crystal & symmetry & functional & density [g/cm³] & energy above competing phases [meV/atom] & cohesive energy [eV/atom] & states at Fermi level [per eV per atom] & experimental value \\
\hline
CsCl-type ruthenium monosilicide & Pm-3m, no. 221 & r2SCAN+rVV10 & 8.72 & -74 & 6.42 & 0.12 & density = 8.5 g/cm³ (β, B2) \\